Calculated properties

[GAM] IrRu8 (space group I4/mmm, tetragonal): E_form = 0.07 eV atom⁻¹
[r²SCAN] Ni3Au3Sn2 (space group Pm), +1.6% biaxial strain in the (001) plane (remark: doubtful: the cells may differ in a second way, such as a distortion that only some of them made, so their differences needn't come from the stated change): electronic DOS in a window of about ±0.2 eV centered on the Fermi energy = 0.499 states/eV per atom, energy difference ΔE with respect to the unstrained lattice = 0.142 meV/atom, average in-plane stress (tensile positive) = -0.399 GPa
[PBEsol] CoNi (space group R-3m, rhombohedral), pressure: 9 GPa: magnetization M = 1.12 μB per atom [expt.: CoNi (Fm-3m) at ambient pressure: saturation moment per atom = 1.2 μB (extrapolated to 0 K and infinite field, magnetic induction)]
[PBEsol+D3(BJ)] GaAl4As2Sb3 (space group I-4m2, tetragonal), (001)-plane biaxial strain: -1.5%, cell clamped out of plane: calculated Eg = 0.99 eV
[LDA (VWN)] Tl2MgH4 (space group I4/mmm, tetragonal): electronic DOS in a window of about ±0.2 eV centered on the Fermi energy = 0.063 states/eV per atom
[r²SCAN] BaYRe4P4 (space group P4/mmm, tetragonal), pressure: 3 GPa: lattice parameter along the a axis = 4.100 Å, lattice parameter c = 10.78 Å, theoretical density = 10.04 g/cm³, average nearest-neighbor distance = 2.535 Å, average distance from the Re site to its 4 nearest neighbors = 2.352 Å
[r²SCAN] Ni4Cu5 (space group I4/mmm, tetragonal): electronic DOS in a window of about ±0.2 eV centered on the Fermi energy = 0.767 states/eV per atom, spin polarisation of the electronic states near the Fermi level = -54.55 %, VRH shear modulus G = 71.35 GPa, polycrystalline Young's modulus (Hill) = 189.5 GPa, elastic stiffness coefficient c11 = 314.9 GPa, elastic stiffness coefficient c12 = 84.10 GPa
[HSE06] YbNi2As2 (space group I4/mmm), +1% biaxial strain in the (100) plane: mean atomic volume = 16.3 Å^3/atom
[MACE-MPA-0 (machine-learned potential)] Ni2PdCuIn2 (space group P3m1, trigonal): E_form = -0.17 eV atom⁻¹
[HSE06] Sc4SbS2 (space group Cmcm, orthorhombic): electronic DOS in a window of about ±0.4 eV centered on the Fermi energy = 0.397 states/eV per atom
[LDA] FePb4 (space group P4/mcc, tetragonal), lattice parameters set to FeSn4 values: calculated Eg = 0.00 eV
[r²SCAN] Sn3MgO4 (space group Amm2, orthorhombic): CBM effective mass = 0.32 m_0
[BEEF-vdW] CuIn3As2S2 (space group P-4m2, tetragonal): elastic stiffness coefficient c44 = 29.81 GPa, Poisson's ratio (Voigt–Reuss–Hill average) = 0.306, longitudinal sound velocity vl (polycrystalline) = 4.043 km s⁻¹, shear sound speed (polycrystalline) = 2.139 km s⁻¹, Debye temperature ΘD from the average sound velocity = 239.8 K
[PET-OMat-S (machine-learned potential)] Li3ReH6 (space group Fm-3m): mean atomic volume = 9.1 Å^3/atom
[r²SCAN] Ba2AgAl (space group R3m): elastic stiffness coefficient c13 = 6.77 GPa, elastic stiffness coefficient c33 = 13.18 GPa, elastic stiffness coefficient c44 = 2.44 GPa, Poisson's ratio (Voigt–Reuss–Hill average) = 0.317, longitudinal sound velocity vl (polycrystalline) = 2.269 km s⁻¹, shear sound speed (polycrystalline) = 1.175 km s⁻¹
[MACE-MPA-0 (machine-learned potential)] CsRbIrCl4Br2 (space group I-4m2, tetragonal), under biaxial strain of +3.6% in the (001) plane: energy difference ΔE with respect to the unstrained lattice = 4.322 meV/atom, average in-plane stress (tensile positive) = 0.550 GPa
[PET-OMat-S (machine-learned potential)] Nb3W2Mo2 (space group R-3m, rhombohedral): bulk elastic modulus = 229 GPa
[PET-MAD-S 1.6 (machine-learned potential)] Ga3B4N6As (space group R3m, rhombohedral): VRH shear modulus G = 74.76 GPa, polycrystalline Young's modulus (Hill) = 201.6 GPa, elastic stiffness coefficient c11 = 294.2 GPa, elastic stiffness coefficient c12 = 219.3 GPa, elastic stiffness coefficient c13 = 105.9 GPa, elastic stiffness coefficient c33 = 556.9 GPa
[HSE06] MnSeO4 (space group Cmcm), -2.25% biaxial strain in the (001) plane: calculated Eg = 2.82 eV
[PET-OMAD-S (machine-learned potential)] Nb3TiGe2Sn2 (space group P3m1, trigonal): bulk elastic modulus = 127 GPa
[PBEsol] Fe2Ni (space group P-3m1, trigonal), under biaxial strain of -2% in the (11-20) plane: relative change in the (11-20) interplanar spacing = 1.173 %
[MACE-MPA-0 (machine-learned potential)] MoNi4Pd2Zn (space group P-4m2, tetragonal): E_form = -0.13 eV atom⁻¹
[vdW-DF3-opt1] La2AgPtGa4Al8 (space group I4/mmm): mean atomic volume = 19.1 Å^3/atom
[r2SCAN+D3(BJ)] 1T-NbSe2, sheared by +4.5% between the [0001] and [11-20] axes: electronic DOS in a window of about ±0.2 eV centered on the Fermi energy = 0.591 states/eV per atom, mean Fermi speed = 4.619 10⁵ m/s, energy difference ΔE with respect to the unstrained lattice = 2.486 meV/atom, shear component of the stress tensor = 0.800 GPa